Task: estimate the r2SCAN+rVV10 result for Mo substituting for Cr in La2CrAl3 in P63/mmc (1 in 6).
Answer: N(E) within ~0.4 eV of EF 0.593 states/eV per atom, DOS spin polarization near EF -3.87 %, total magnetization of the cell 15.4 μB and largest on-site spin moment 3.682 μB

Task: estimate the HSE06 result for a vanadium dopant on a Mo site in MoAl12 in Im-3, No. 204 (1 of 4 replaced) (remark: doubtful).
Answer: N(E) within ~0.4 eV of EF 0.293 states/eV per atom

Task: estimate the r2SCAN+SOC result for Hf2Ta2V3C7 in R-3m, No. 166.
Answer: N(E) within ~0.4 eV of EF 0.410 states/eV per atom

Task: estimate the vdW-DF-C09 result for Ti3Fe2Al in P4/mmm.
Answer: N(E) within ~0.4 eV of EF 0.851 states/eV per atom

Q: What does WC give for a Pd dopant on a Ru site (Pd_Ru) (8-fold site) in WRu5Si4 in P4/mmm, No. 123 (20% Pd substitution) (remark: doubtful)?
A: The N(E) within ~0.4 eV of EF is 0.387 states/eV per atom.

Q: What does r2SCAN+D3(BJ) give for a neutral Ag antisite on the Pt site (Ag_Pt) (next to 3 Ag and 9 Pt) in Pt3Ag in C2/m, No. 12 (36-site supercell)?
A: The N(E) within ~0.4 eV of EF is 0.970 states/eV per atom.

Q: What does HISS give for Sb substituting for Sn (site 2 of 5) in Sn5Ge7 in Cm (1 in 10)?
A: The N(E) within ~0.4 eV of EF is 0.169 states/eV per atom.

Task: estimate the r2SCAN+SOC result for a neutral vacancy on the Cs sublattice (V_Cs) in CsSnSb in C2/m, No. 12 (36-site supercell).
Answer: N(E) within ~0.4 eV of EF 0.202 states/eV per atom